First-principles data

Within DFT (LDA), a neutral Mo vacancy defect (v_Mo) (next to 3 S and 3 Se) in trigonal ordered W0.5Mo0.5SSe in P3m1, #156 (pure-element reservoirs, 36-atom supercell) (remark: doubtful: it includes the strain energy of another functional's geometry) is found to have an E_f of 5.94 eV.
A neutral Mg vacancy defect (v_Mg) (site 1 of 2) in orthorhombic ordered Mg0.75Zn0.25O in Cmmm, #65 (pure-element reservoirs, 32-atom supercell) was studied in DFT-PBEsol (remark: doubtful: the cell isn't fully relaxed), where its E_f equals 7.30 eV.
Within r²SCAN+rVV10, a neutral Zr vacancy in ZrO2 in Pca21 (24-atom cell, O-rich) (remark: doubtful: it includes the strain energy of another functional's geometry) is found to have an E_f of 5.68 eV.
Within DFT-r2SCAN, a neutral Sb vacancy (next to 2 Al and 2 Ga) in InGa2AlSb4 in Pmm2 (32-atom cell, from the pure elements) (remark: doubtful: it includes the strain energy of another functional's geometry) is found to have an E_f of 3.53 eV.
Within PBEsol+D3(BJ), a neutral As vacancy in a sheet of BAs (32-atom cell, B-rich) (remark: doubtful: it includes the strain energy of another functional's geometry) is found to have an E_f of 6.87 eV.
Within DFT-PBEsol, a neutral Zr-on-Hf antisite (site 2 of 2) in Hf3ZrO8 in P-4m2 (48-atom cell, from the pure elements) (remark: doubtful) is found to have an E_f of 0.31 eV.
Within DFT-r2SCAN, a neutral Al-on-vanadium antisite (Al_V) (site 1 of 3) in trigonal Al2C2TiV3 in P3m1, #156 (pure-element reservoirs, 32-atom supercell) is found to have an E_f of 1.67 eV.
A neutral Li interstitial in ZnO in P42/mnm (under +3% of biaxial strain in the (001) plane, 32-atom cell, O-rich) was studied in MACE-MPA-0+D3(BJ) (machine-learned potential), where its E_f equals -0.87 eV.